Calculated properties

Ni2PtCo3Fe2 (space group R3m, rhombohedral); EAM (force field) (remark: doubtful: the cell and its end members may not have kept one structure); mixing enthalpy with respect to R3m FeCo2Ni and R3m FePt2Ni -21.47 meV/atom